HfCs$_{2}$Cl$_{4}$Br$_{2}$ (C2/m, No. 12) / DFT-HSE06 / electron effective mass 2.02 m_e
HgK$_{2}$Cs$_{2}$Sb$_{2}$ (R-3m, No. 166) / DFT (LDA) / lowest optical phonon frequency at Γ (imaginary shown as negative) 22.49 cm-1
Co$_{5}$RuW$_{2}$ (Amm2, No. 38), uniaxial strain ∥ [010]: +3% / PET-OMat-S (machine-learned potential) / elastic strain energy 11.23 meV atom⁻¹ / uniaxial stress (tension positive) 9.582 GPa
Zn$_{3}$Be$_{2}$Te$_{5}$ (R3m, No. 160) / r2SCAN+D4 / cell volume per atom 26 Å3/atom
Co$_{4}$FeV$_{3}$ (I4/mmm, No. 139), at a pressure of 7.5 GPa / DFT-PBEsol / length of lattice vector a 3.499 Å / unit-cell parameter c 13.84 Å / crystal density 8.712 g cm⁻³ / average nearest-neighbor distance 2.436 Å / shortest Co–neighbor distance in the first coordination shell 2.427 Å / distance from Co to its farthest first-shell neighbor 2.525 Å
wolframite WNiO$_{4}$ / LAK / total magnetic moment per atom 0.3 Bohr magnetons per atom
ZrNAt (Pmmn, No. 59) / B3PW91 / calculated direct gap E$_{g}$,dir 1.971 eV
In2Ga3AsSb4 (R3m) / DFT-HSE06 / calculated bandgap energy 0.2 eV
HfTaGe (I4/mmm) / PET-OMat-S (machine-learned potential) / lowest optical phonon frequency at Γ (imaginary shown as negative) 83.46 cm-1
Rb3KCu2Sb2 (No. 6), -2.4% uniaxial strain along [100] / PET-OMAD-S (machine-learned potential) / elastic strain energy 0.700 meV atom⁻¹ / uniaxial stress (tension positive) -0.237 GPa
Ga$_{3}$Al$_{3}$Mn$_{2}$ (C222, No. 21), (001)-plane biaxial strain: -1.2% / DFT-PBEsol / total magnetic moment per atom 0.4 Bohr magnetons per atom
HfLu$_{2}$N$_{2}$S$_{2}$ (I4/mmm, No. 139) / MACE-MPA-0 (machine-learned potential) / E$_{form}$ -1.7 eV atom⁻¹
C3H9ClSi (P21/m), +3.6% shear strain between [001] and [010] / rVV10 / elastic strain energy 0.137 meV atom⁻¹ / shear stress component 0.132 GPa
L12 Pt$_{3}$Mn (Pm-3m, No. 221), noncollinear tetrahedral spin configuration / DFT-PBEsol / largest local magnetic moment (spin contribution) 3.667 μ_B; vs measured: Pt3Mn (Pm-3m): ordered moment 3.6 μB (for Mn)
C$_{6}$H$_{5}$NO$_{3}$ (P2$_{1}$/m, No. 11), at a pressure of 1 GPa / HSE06+D3 / calculated bandgap energy 3.8 eV
UAgCu4 (F-43m) / PBEsol+SOC (remark: not the ground state) / mean density of states in a window of roughly ±0.2 eV centred on E$_{F}$ 1.348 states/eV per atom / largest local magnetic moment (spin contribution) 1.112 μ_B / maximum absolute local orbital moment 2.463 μ_B
chalcopyrite AgAlS2 (I-42d) / RPA@r2SCAN / E$_{form}$ -1.0 eV atom⁻¹
V$_{2}$TiWO$_{8}$ (Cm, No. 8) / DFT-r2SCAN / E$_{form}$ -2.7 eV atom⁻¹
TiHf$_{2}$Si$_{2}$ (C2/m, No. 12) / r2SCAN+rVV10 (remark: doubtful: it includes the strain energy of another functional's geometry) / E$_{form}$ -0.7 eV atom⁻¹
AlGa$_{3}$Se$_{3}$S (P3m1, No. 156), at a pressure of 1.5 GPa / rev-vdW-DF2 / cell volume per atom 23 Å3/atom
AuCeGe (P6$_{3}$mc, No. 186), (11-20)-plane biaxial strain: -2.4% / DFT-r2SCAN (remark: doubtful: the average over energy may be far from the value at the Fermi level itself, and can even change the other way) / mean density of states in a window of roughly ±0.2 eV centred on E$_{F}$ 2.510 states/eV per atom
Rh$_{3}$Fe (P6$_{3}$/mmc, No. 194) / DFT-r2SCAN (remark: not the ground state) / mean density of states in a window of roughly ±0.2 eV centred on E$_{F}$ 1.039 states/eV per atom / spin polarization near E$_{F}$ -7.16 % / largest local magnetic moment (spin contribution) 3.412 μ_B
Pt$_{2}$NdSiGe (I4mm, No. 107), [001]–[100] shear strain: +2.4% / MS0 / mean density of states in a window of roughly ±0.2 eV centred on E$_{F}$ 0.763 states/eV per atom / spin polarization near E$_{F}$ 0.90 % / largest local magnetic moment (spin contribution) 2.654 μ_B
post-perovskite MgSiO$_{3}$, uniaxial strain ∥ [100]: +2.4% / DFT-HSE06 (remark: doubtful) / hole effective mass m$_{h}$* harmonically averaged over directions 1.271 m_e
AlBiTe (Cmc21), on the lattice of AlBiSe / DFT-HSE06 / mean density of states in a window of roughly ±0.2 eV centred on E$_{F}$ 0.179 states/eV per atom
HgAg$_{3}$Ti$_{4}$Zr$_{4}$ (I4mm, No. 107) / SevenNet-l3i5 (machine-learned potential) / lowest optical phonon frequency at Γ (imaginary shown as negative) 31.95 cm-1
Pb$_{4}$Se$_{5}$S (C2/m, No. 12) / DFT (LDA) / calculated bandgap energy 0.0 eV
As$_{2}$SSe$_{2}$ (R-3m, No. 166), uniaxial strain ∥ [11-20]: +2.4% / HSE06+D3 / calculated bandgap energy 0.8 eV; vs measured: unstrained As2SSe2 (amorphous): optical gap 1.62 eV (298 K, glass; edge at 15% transmission, 0.178 cm thick (absorption about 8 cm-1), optical transmission)
MoNb$_{5}$C$_{3}$N$_{3}$ (P3m1, No. 156) / PET-OMat-S (machine-learned potential) / E$_{form}$ -0.6 eV atom⁻¹
Zn$_{3}$AuPdNi (I4/mmm, No. 139), ε$_{biax}$ = +1.5% in the (110) plane, all other strains zero / PET-OMAD-S (machine-learned potential) / elastic strain energy 5.917 meV atom⁻¹ / mean biaxial stress (tension positive) 4.544 GPa
GaAlAg$_{4}$Y$_{6}$ (C2/m, No. 12), (010)-plane biaxial strain: +2.4% / DFT-r2SCAN / distance from Y to its farthest first-shell neighbor 3.809 Å / ε$_{⊥}$ (normal to the (010) plane) -2.163 %
MnScSi (P4/nmm, No. 129) / PBEsol+DMFT / highest long-lived on-site d-electron moment in the paramagnetic (PM) phase 1.870 μ_B / largest instantaneous d-electron local moment 2.564 μ_B